DFT-PBEsol predicts that cation-deficient wurtzite ZnO with 2.08% of cation sites vacant to compensate Sn on 2.08% of cation sites (zero pressure, one Zn46SnO48 SQS) (remark: not checked against measurements; the gap is narrow, which makes responses unsure) has a longitudinal acoustic velocity along c (open circuit) of 6.05 km s⁻¹. DFT (r2SCAN) predicts that wurtzite GaN with 2.08% of the anions replaced by P (fully relaxed Ga48PN47 supercell) (remark: not checked against measurements) has a longitudinal acoustic velocity along c (open circuit) of 8.09 km s⁻¹.